First-principles data

| compound | system | functional | remark | result |
|---|---|---|---|---|
| OH-terminated α-cristobalite SiO2(101) with 4.9 single Si-OH groups per nm² | band of the Si-O stretch of OH bonded to Si (mixed with the bend of OH bonded to Si; motion of the slab's own bonds; the lower in wavenumber of 2 such; 3 modes per cell) at the reacting site before the step O-SiMe3* + [AlMe2(OiPr)]2 → O-Al2Me3(OiPr)2* + SiMe4 (earlier: SiMe3(NMe2) binds at O-H and loses NMe2 as HNMe2), A_cell = 1.6 nm² | PBEsol | not checked against measurements | infrared intensity (per cell, field normal to the surface) 340 km/mol |
| adsorbate-free Mo(110) | band of the rock of NH2 bonded to two Mo (one mode per cell) at the reacting site before the step NH2* → NH* + H* (earlier: NH2 is adsorbed alone), A_cell = 1.1 nm² | r²SCAN+rVV10 | not checked against measurements | infrared intensity (per cell, field normal to the surface) 0.0 km/mol |
| bare Si(100), with buckled dimers (p(2×2)) | band of the Si-Cl stretch of Cl bonded to Si (one mode per cell) at the reacting site after the step SiMe3Cl → SiMe3* + Cl*, 1.2 nm² cell | PBEsol | not checked against measurements; the product may have lower forms; rough, from few k-points | infrared intensity (per cell, summed over both in-plane directions) 23 km/mol |
| β-Si3N4(0001) functionalized with NH2 at 6.0/nm² and NH at 6.0/nm² | band of the antisymmetric Si-O stretch of O bonded to C and Si (one mode per cell) at the reacting site after the step N-H* + SiPh(OMe)3 → N-SiPh(OMe)2* + MeOH, A_cell = 1.5 nm² | PBEsol | not checked against measurements; the product may have lower forms | infrared intensity (per cell, field normal to the surface) 11 km/mol |
| adsorbate-free Ru(0001) | band of the antisymmetric deformation of CH3 bonded to three Ru (2 modes per cell) at the reacting site after the step GaMe3 → GaMe2* + Me*, A_cell = 1.0 nm² | rev-vdW-DF2 | not checked against measurements; the product may have lower forms | infrared intensity (per cell, field normal to the surface) 0.0 km/mol |